With HSE06 hybrid DFT, we obtain for an O vacancy defect near the polar-face SiO2/4H-SiC interface, model no. 3 (depth 2.7 Å from interface 1 into amorphous SiO2, 4H-SiC Si face (0001), site bonded to 2 Si) (remark: one site in one model; a metastable level; this method missed its lab check) a defect level (+2/+1) above E_V of 4H-SiC of 1.26 eV, an E_C − ε(+2/+1) of 4H-SiC of 1.87 eV, a defect level (+2/+1) above E_V of a-SiO2 of 3.86 eV, a CTL (+2/+1) depth below the a-SiO2 CBM of 3.61 eV, a defect level (+1/0) above E_V of 4H-SiC of 0.07 eV and an E_C − ε(+1/0) of 4H-SiC of 3.06 eV.